DFT results

## monoclinic HfO2 in P21/c, complex formed by a Lu dopant on a Hf site and a Mg dopant on a Hf site
HSE06 results
metastable transition level above valence band (-2/-3): 1.40 eV
metastable transition level below conduction band (-2/-3): 4.29 eV